| Formula | Symmetry | Functional | Lowest zone-center optical phonon frequency (negative if imaginary) [cm-1] |
|---|---|---|---|
| MoCr$_5$ | C2/m | r²SCAN | 168.7 |
| HfRuRhAl | F-43m | LDA | 184.9 |